monoclinic HfO2, Cu_i–S_O complex, charge +2, spin 1/2, on the O site with 3 Hf at a mean 2.08 Å, about C1 symmetry, nucleus: S with 1 Cu at 2.25 Å and 3 Hf at 2.40 to 2.49 Å, part of the defect, 2.25 Å from the atom with the most spin; DD-PBE0 on HSE06 geometries (remark: the isotropic part lacks core polarization); isotropic ³³S hyperfine constant: 5.87 MHz; dipolar part T of the ³³S hyperfine tensor (A∥ = A_iso + 2T): 16.2 MHz
θ-TaN(0001), with a full layer of NH in the places of the next N, surface N atom (bonded to H and 3 Ta, and to Hf of the adsorbate; 0.1 Å above the adsorbate-free surface's top heavy atom; one of 2 alike) beside the adsorbed product of the step N-H* + Hf(NMe2)4 → N-Hf(NMe2)3* + HNMe2, 1.12 nm⁻² coverage; r²SCAN+rVV10 (remark: an idealized termination; the program warned about the relaxation's electronic state; the product may have lower forms); length of the N–H bond: 1.02 Å; shortest N–Ta bond length: 2.12 Å; largest bonded N–Ta distance: 2.17 Å; N–Hf bond length to the adsorbate: 2.46 Å
the gas-phase dissociation Ni(allyl)(hfac) → Ni(hfac) + allyl, hfac: hexafluoroacetylacetonato; r²SCAN-D4//ωB97X-D3(BJ) (remark: not checked against measurements); ΔE_diss(0 K): 2.88 eV
Ga–O bond cleavage in GaCl2(H2O)-OGa(OH)2(H2O) (a cluster model of Ga2O3) by F⁻ in aqueous solution, 3 additional explicit H₂O, etchant at 1 mol L⁻¹, path starting with binding of the new group at the metal center; LC-ωPBE-D3(BJ)/SMD//B3LYP-D4 (remark: this method missed its lab check; the metal has fewer neighbors than in many solids, so may react far more easily than its film; the metal may hold too few waters; ωB97M-V's barriers on metals are below measured ones; forms with a further bridge, which can be much lower, were left out); ΔG‡ at 25 °C (maximum rise in G from the reactants or any prior minimum): 30.5 kJ/mol; lg(k/s⁻¹) per bond from Eyring theory at 25 °C and c(etchant) = 1 mol/L: 7.5
Ge-Ge bond oxidation by aqueous H2O2 in wet etching of germanium (modeled as a GeH(GeH3)2-GeH3 cluster), one-step oxidation, [etchant] = 1 M, 3 extra explicit H2O; ωB97M-V/SMD//B3LYP-D4 (remark: this method missed its lab check; the change with temperature is unreliable; ωB97M-V's barriers for Ge and SiGe are far above those from measured etch rates); lg(k/s⁻¹) per bond from Eyring theory at 80 °C and c(etchant) = 1 mol/L: -14.6
wurtzite AlN, Zn_Al–Ti_Al complex, charge +1, spin 1/2, about Cs symmetry, nucleus: Zn with 4 N at 1.95 to 2.21 Å, part of the defect, 2.21 Å from the atom with the most spin; r²SCAN on HSE06 geometries (remark: the isotropic part lacks core polarization); ⁶⁷Zn isotropic hyperfine interaction A_iso: -49.0 MHz; ⁶⁷Zn anisotropic hyperfine constant b (A∥ = a + 2b): 8.76 MHz
amorphous In-Ga-Zn oxide (In:Ga:Zn = 5:1:6), O atom (of a hydroxyl; neighbours Zn at 1.94 Å (which has 4 O), In at 2.13 Å (3 O); H at 0.979 Å; 0.98 Å from the defect) at interstitial H (charge -1; as a hydroxyl; nearest metals Zn at 2.6 Å, In at 2.7 Å, Ga at 2.8 Å, Zn at 2.8 Å and In at 2.8 Å); r2SCAN meta-GGA (remark: such values missed their lab check; a learned potential made the glass; it may ionize in a larger cell; metals trap two of the electrons, and in HSE06 such forms are almost never as stable as charge +1; the sign means little, as η is near 1); ¹⁷O QCC (C_Q): 6.86 MHz; asymmetry ηQ of the quadrupole coupling tensor: 0.91
crystalline Si(110) with a nitrided SiO2 overlayer, Si atom (bonded to 1 O at 1.64 Å and 3 Si at 2.35 to 2.38 Å; bonded to the added O; 1.1 Å into the Si from the interface) at an N dangling bond (backed by two Si) with O in place of the N (charge 0; 0.1 Å into the amorphous SiO2 from the interface) in a stack; HSE06 hybrid DFT (remark: one small model of the interface); net charge on Si from ground-state IAO population analysis: 0.50 e